Simulation summary

a-InGaZnO₄ with 6.9 surface OH sites per nm², band of the bend of OH bonded to Ga and In (the 2nd highest in wavenumber of 4 such; one mode per cell) at the reacting site before the step O-H* + WF6 → O-WF5* + HF, 1.2 nm² cell by r²SCAN+rVV10 (remark: not checked against measurements; one small patch, and a learned potential made the glass) → IR intensity per cell with the field normal to the surface 8.2 km/mol
α-cristobalite SiO2(101) with 4.9 single silanols per nm², band of the bend of OH bonded to Si (mixed with the Si-O stretch of OH bonded to Si; 2 modes per cell) at the reacting site after the step O-MoCl4* + H2O → O-MoCl3(OH)* + HCl (earlier: MoCl5 binds at O-H and loses Cl as HCl), 1.6 nm² cell by rev-vdW-DF2 (remark: not checked against measurements; the product may have lower forms) → IR intensity per cell with the field normal to the surface 120 km/mol
silicon (111) surface terminated with one OH group per outermost atom, band of the rock of CH3 bonded to Si (the highest in wavenumber of 3 such; 3 modes per cell) at the reacting site after the step O-H* + SiMe3(NMe2) → O-SiMe3* + HNMe2, 1.2 nm² cell by r²SCAN+rVV10 (remark: not checked against measurements; an idealized termination; the product may have lower forms) → IR intensity per cell with the field normal to the surface 62 km/mol
a-HfO₂ with 6.7 surface OH sites per nm², band of the O-H stretch of hydrogen-bonded OH bonded to two Hf (one mode per cell) at the reacting site before the step O-HfCl3* + H2O → O-HfCl2(OH)* + HCl (earlier: HfCl4 binds at O-H and loses Cl as HCl), 1.2 nm² cell by r²SCAN+rVV10 (remark: not checked against measurements; one small patch, and a learned potential made the glass) → IR intensity per cell with the field normal to the surface 290 km/mol
hydroxylated α-Al2O3(0001), with 15.3 bridging OH per nm², band of the C-H stretch of CH bonded to two C and Ru (the lower in wavenumber of 2 such; 3 modes per cell) at the reacting site after the step Ru(chd)(CO)3 → Ru(chd)(CO)2* + CO (chd = 1,3-cyclohexadiene), 1.4 nm² cell by rev-vdW-DF2 (remark: not checked against measurements; the product may have lower forms) → IR intensity per cell with the field normal to the surface 9.1 km/mol
bare Mo(110), band of the symmetric Mo-C stretch of CH3 bonded to three Mo (one mode per cell) at the reacting site before the step Me* + H* → CH4 (earlier: CH4 dissociates at a bond to H), 1.1 nm² cell by DFT-PBEsol (remark: not checked against measurements) → IR intensity per cell with the field normal to the surface 0.0 km/mol
β-Si₃N₄(0001) surface terminated with 6.0 NH₂ and 6.0 NH per nm², band of the symmetric N-H stretch of weakly hydrogen-bonded NH2 bonded to Si (5 modes per cell) at the reacting site before the step Ru(dmbd)(CO)3 → Ru(dmbd)(CO)2* + CO (dmbd = 2,3-dimethylbutadiene), 1.5 nm² cell by r²SCAN+rVV10 (remark: not checked against measurements) → IR intensity per cell with the field normal to the surface 0.0 km/mol
Ru(0001) surface with a (2×2) overlayer of O in hcp hollows at 0.25 ML coverage, band of the skeletal bend at C bonded to three C, Pt and Ru (mixed with the rock of CH2 bonded to C and Ru; Pt-C stretch of CH3 bonded to Pt; the 2nd highest in wavenumber of 4 such; one mode per cell) at the reacting site after the step Pt(MeCp)Me3 → C9H15Pt* + H* (Pt(MeCp)Me3 dissociates at a C-H bond of the ring's methyl), 1.0 nm² cell by rev-vdW-DF2 (remark: not checked against measurements; the product may have lower forms) → IR intensity per cell with the field normal to the surface 26 km/mol